DFT results

We ran DFT-r2SCAN on Sc5Se4Si(1 0 0) in I4/m, tetragonal (4.3 Å thick film) and found that its WF is 3.19 eV.
We ran DFT-r2SCAN on cobalt-site platinum (3-fold site) in B2Co5Si in Fmmm, orthorhombic (1 in every 20 substituted) and found that its cell length a is 7.814 Å, its unit-cell parameter b is 7.846 Å, its c-axis lattice parameter is 9.867 Å, its ⟨d⟩ from the doped site to its 3 NNs is 2.253 Å and its per-atom volume change ΔV/V_0 is 2.278 %.
When CaSr5(1 1 0) in P4/mmm, tetragonal (13.1 Å thick film) is calculated with DFT-r2SCAN, the nearest-neighbor distance averaged over all atoms is 3.988 Å, the geometric slab thickness excluding atomic radii is 9.980 Å and the minimum interatomic distance is 3.899 Å.
When a neutral Ga vacancy (site 2 of 5) in InGa5P6 in Pm (24-atom cell, from the pure elements) is calculated with r2SCAN+D3(BJ)-ATM, the defect formation enthalpy ΔH_f is 4.73 eV.
When a (100)-oriented film of Co2NiW (thickness ≈ 9 Å, indexed as {110} in the underlying tetragonal cell, Ir substituted for the outermost Co) is calculated with DFT (LDA), the WF is 4.91 eV.
When CdHg4S6Te4Zn5 in Cm, monoclinic is calculated with DFT-HSE06, the calculated E_g is 0.00 eV.
When CoHfIrZr in F-43m, cubic is calculated with DFT-PBEsol (remark: not the ground state), the electronic DOS in a window of about ±0.4 eV centered on the Fermi energy is 0.915 states/eV per atom, the electron spin polarization in an energy window around E_F is -10.22 % and the highest spin moment of any atom is 0.965 μB.
When Hf2N6Sc3Zr in C2/m, monoclinic is calculated with DFT-r2SCAN, the cell length a is 5.535 Å, the unit-cell parameter b is 9.586 Å and the c-axis lattice parameter is 5.543 Å.
When neutral silver on the palladium site in Ag4CaPd2 in I4/mmm, tetragonal (vs. pure elements, 28 atoms/cell) is calculated with optPBE-vdW, the defect formation enthalpy ΔH_f is 0.26 eV.
When neutral silicon on the gallium site in GaSi2Ta5 in I4/mcm, tetragonal (vs. pure elements, 32 atoms/cell) is calculated with DFT-r2SCAN, the defect formation enthalpy ΔH_f is -0.64 eV.
When Ga substituting for B in LaNi4B in P6/mmm (1 in 6) is calculated with BEEF-vdW (remark: doubtful: it includes the strain energy of another functional's geometry), the ΔE_sub is 1.01 eV.
We ran DFT-PBEsol on a neutral aluminum-site vacancy (site 1 of 2) in Al3In3N8Y2 in P-4, tetragonal (32 atoms per supercell) and found that its cell spin magnetic moment is 3 μB and its highest spin moment of any atom is 0.524 μB.
We ran PET-MAD-S 1.6 (machine-learned potential) on CuHfPt2 in I4/mmm, tetragonal (remark: without LO-TO splitting) and found that its highest-frequency Γ mode without LO–TO splitting is 172 cm-1.
When neutral iridium on the palladium site (next to 12 Pd) in IrPd7 in Fm-3m, cubic (32-atom host supercell, Ir-rich regime) is calculated with DFT-PBEsol, the defect formation enthalpy ΔH_f is 0.61 eV.
We ran DFT-PBEsol on Fe2O7P2(0 1 0) in P2_1/c, monoclinic (14.7 Å thick film) and found that its highest spin moment of any atom is 3.478 μB.
When Ge3Ti4W in C2/c, monoclinic is calculated with DFT-PBEsol (remark: doubtful: it relaxed to a cell whose proportions differ from the given one's by over 8%), the electronic DOS in a window of about ±0.4 eV centered on the Fermi energy is 0.767 states/eV per atom.